Computed values

ordered Ba0.5Sr0.25Ca0.25S (No. 10), As incorporated on the S sublattice (As_S) (next to 3 Ba, 1 Ca and 2 Sr), 1 in 16; r²SCAN; lattice constant a 7.557 Å; lattice constant b 4.376 Å; lattice constant c 7.554 Å; mean distance from the doped site to its 6 nearest neighbours 3.165 Å; change in volume per atom 1.065 %